HSE06 on r²SCAN geometries gives an In atom (with a share of the trapped electrons; neighbours O at 2.16, 2.17, 2.25, 2.30 and 2.39 Å; nearest metal In at 2.89 Å; 4.62 Å from the defect) at interstitial H (charge -1; as a hydroxyl; nearest metals Ga at 2.5 Å, In at 2.7 Å, In at 2.9 Å, In at 2.9 Å and In at 2.9 Å) in amorphous In-Ga-Zn-O (In:Ga:Zn = 10:1:1) (remark: such values missed their lab check, which had only other elements; a learned potential made the glass; metals trap two of the electrons, and in HSE06 such forms are almost never as stable as charge +1) a QCC C_Q for In-115 of 164 MHz and a quadrupole asymmetry parameter η of 0.66. r²SCAN on HSE06 geometries gives Sc on Hf's site next to Ta on Hf's site in monoclinic HfO2 in P21/c (charge +1, spin 1/2, about C1 symmetry, nucleus: Sc with 7 O at 2.05 to 2.31 Å, part of the defect, 2.19 Å from the atom with the most spin) (remark: not checked against measurements) an eQV_zz/h at the ⁴⁵Sc nucleus of -13.1 MHz. r²SCAN+rVV10//rev-vdW-DF2 gives RhCl(CO) adsorbed on Rh(211) precovered with 15.0 O per nm² (1.07 nm² cell) (remark: the same calculation in rev-vdW-DF2 missed its lab check on clean surfaces; the surface itself rearranges; the layer rearranges into a higher form than its reference, and a lower one may exist; the search may have missed a lower arrangement of the layer; the slab's lower magnetic state isn't used) a formation energy w.r.t. Rh(s) + CH₄(g) + H₂O(g) + HCl(g) + H₂(g) of 1.42 eV. TASK gives Hf-site In near the a-HfO₂/a-InGa₃Zn₂O₈ interface (2.2 Å into the amorphous HfO2 from interface 2, at a site bonded to 6 O) (remark: one site in one model; the glass itself may hold the carrier; involves a charge at which the stack's own anions bond to each other; the same calculation in HSE06 missed its lab check) an ε(+1/-1) − E_VBM, a-InGa₃Zn₂O₈ of 0.11 eV. optB88-vdW//rev-vdW-DF2 gives the reaction cyclo[C(CH2)CCHCHCH]* → cyclo[CCCHCHCH]* + CH2* on Si-terminated ZrSi2(021) (axes c < a < b) (remark: not checked against measurements) a ΔE_rxn (species adsorbed separately) of 0.17 eV. DFT-r2SCAN gives a Ga atom (bonded to 4 O at 1.83 to 1.88 Å) in amorphous Ga₂O₃ (defect-free, quenched sample 7) (remark: such values missed their lab check; a learned potential made the glass) a ⁷¹Ga NMR quadrupolar coupling parameter C_Q of 6.9 MHz and a quadrupole asymmetry parameter η of 0.44. DFT-r2SCAN gives an In atom (bonded to 5 O and 1 H; to 6 O without the defect; 2.11 Å from the defect) at an O vacancy holding one H (charge -1; as H on metal; the missing O was bonded to 2 In, 1 Ga and 1 Zn; nearest metals Ga at 1.8 Å, In at 2.1 Å, In at 2.2 Å, Zn at 2.2 Å and In at 3.5 Å) in amorphous In-Ga-Zn-O (In:Ga:Zn = 5:1:3) (remark: not checked against measurements; a learned potential made the glass; it may ionize in a larger cell; metals trap two of the electrons, and in HSE06 such forms are almost never as stable as charge +1; without the cell's charged background, about 0.2 eV higher per unit of positive charge; with the core hole its sign may differ) an In 1s BE shift (initial state only) vs. mean In BE of the defect-free film of 0.30 eV and an initial-state In 1s core-level binding energy shift relative to the same atom in the defect-free structure of 0.39 eV. DFT-HSE06 predicts that the complex formed by a C-on-O substitution and a La-on-Al substitution in α-aluminum(III) oxide in No. 167 (charge +1, spin 1/2, about C1 symmetry, nucleus: Al with 4 O at 1.75 to 2.14 Å and 1 C at 1.94 Å, 1.94 Å from the atom with the most spin) (remark: this charge is never the stable one; the isotropic part lacks core polarization) has a smallest-magnitude principal value of the ²⁷Al hyperfine tensor of 75.5 MHz, an intermediate-magnitude principal value of the ²⁷Al hyperfine tensor of 76.1 MHz and an aluminum-27 A-tensor principal value with the largest magnitude of 101 MHz. DFT-r2SCAN predicts that Zr on Si's site near the interface of Hf0.5Zr0.5O2/SiO2 on Si(001) (0.8 Å into the amorphous SiO2 from interface 3, the second interface of SiO2 with Hf0.5Zr0.5O2, at a site bonded to 4 O) (remark: one site in one model; shallow levels aren't counted) has a defect charge stable across the Si bandgap of 0.00 e. DFT-HSE06 gives Ca on Ga's site next to P on N's site in wurtzite GaN in P63mc (charge 0, spin 1/2, about C3v symmetry, nucleus: Ca with 4 N at 2.18 to 2.58 Å and 1 P at 2.61 Å, part of the defect, 2.61 Å from the atom with the most spin) a quadrupole coupling constant e²qQ/h of ⁴³Ca of -7.43 MHz, a η of 0.00, a local spin population from Voronoi analysis of 0.086 electrons, a s-projected spin magnetization within the atom's PAW sphere of 0.009 electrons, a site-projected net spin of p character (PAW sphere) of 0.010 electrons and an integrated d spin density inside the atomic PAW sphere of 0.036 electrons. ωB97M-V//ωB97X-D3(BJ) predicts that gaseous RuH(CH3O)Cl2(CO)2 has a 2S+1 (ground state) of 1. PBE0-D3(BJ) on r²SCAN+rVV10 geometries predicts that one Ar atom in amorphous Y2O3 (at one cell's bottleneck, in a ring of 5 Y and 5 O atoms, centred 1.61 Å from the nearest atom of the undisturbed glass, closest contact Ar to O 2.66 Å) (remark: not checked against measurements; a learned potential made the glass; bonds of the glass change; one of the path's saddles is unconfirmed, so the barrier may be too low; a lower path may be missing) has an overall permeation barrier along the optimal minimum-energy path (MEP) through the glass, referenced to the isolated gas species of 3.57 eV and a diffusion energy barrier ΔE_diff (top of the easiest pathway through the glass, with the lowest-energy site as zero) of 2.33 eV.